Computed values

With ωB97M-V/SMD//B3LYP-D4, we obtain for Si–Ge bond cleavage in Si(OH)₂F-GeH₃ (a cluster model of SiGe) by HF₂⁻ in aqueous solution (3 further explicit waters, etchant at 1 mol/L, associative path) (remark: this method missed its lab check; the change with temperature is unreliable; ωB97M-V's barriers for Ge and SiGe are far above those from measured etch rates) a Gibbs energy of activation at 80 °C taken as the largest increase from the reactants or any preceding minimum of 50.9 kJ mol⁻¹ and a per-bond log10 TST rate (rate in s⁻¹) for 1 M etchant at T = 80 °C of 5.3.

Calculations on a Zn atom (bonded to 4 O; 3.72 Å from the defect) at an O vacancy holding one H (charge -1; as H on metal; the missing O was bonded to 2 In and 1 Zn; nearest metals Zn at 1.9 Å, In at 2.1 Å, In at 2.2 Å, Zn at 2.6 Å and Zn at 2.9 Å) in amorphous In-Zn-O with In:Zn = 1:3 with r2SCAN meta-GGA (remark: not checked against measurements; a learned potential made the glass; it may ionize in a larger cell; metals trap two of the electrons, and in HSE06 such forms are almost never as stable as charge +1; without the cell's charged background, about 0.2 eV higher per unit of positive charge; with the core hole its sign may differ) yield a Zn 1s binding energy shift in the initial-state approximation, relative to the Zn mean in the pristine film of 0.22 eV and a Zn 1s binding energy shift in the initial-state approximation, relative to the same atom without the defect of -0.08 eV.

Calculations on ZrO₂:(Ge,Sn) in the polar Pca2₁ phase, on 6.25% and 6.25% of cation sites respectively (stress-free, one quasi-random Zr28Ge2Sn2O64 cell, single domain, axis 1 the long one and 3 along the polarization as counted from fluorite) with HSE06 hybrid DFT (remark: not checked against measurements; the polar phase is strongly distorted) yield an elastic constant C11 of 190 GPa, an elastic constant C22 of 365 GPa, an elastic constant C33 of 357 GPa, an elastic constant C23 of 125 GPa, an elastic constant C13 of 33 GPa and an elastic constant C12 of 83 GPa.

Calculations on the band of the umbrella of CH3 bonded to Si (3 modes per cell) at the reacting site before the step O-SiMe3* + GaMe3 → O-GaMe2* + SiMe4 (earlier: SiMe3(NMe2) binds at O-H and loses NMe2 as HNMe2) on hydroxylated α-cristobalite SiO₂(101) (single silanols, 4.9 OH/nm²) (1.6 nm² cell) with rev-vdW-DF2 (remark: such values missed their lab check in r2SCAN+rVV10) yield an intensity-weighted band centre (harmonic) of 1243 1/cm.